Calculated properties

We ran HSE06 on In₈AuNi₃ (Ibam, orthorhombic) and found that its density of states within about 0.4 eV of the Fermi energy is 0.366 states/eV per atom. We ran PBEsol on P substituting for O (site 2 of 3) in MgO (Ibam) (1 in 24) and found that its total spin moment per cell is 1 Bohr magnetons and its largest single-site spin moment (m_max) is 0.395 Bohr magnetons. We ran HISS on the (010) surface plane of RbCl₂F (Cm, monoclinic) (4.6 Å film) and found that its calculated bandgap energy is 5.50 eV. When the (100) surface plane of NiHfGe₂ (Pmn2₁, orthorhombic) (5.8 Å film) is calculated with LDA, the density of states within about 0.2 eV of the Fermi energy is 0.491 states/eV per atom.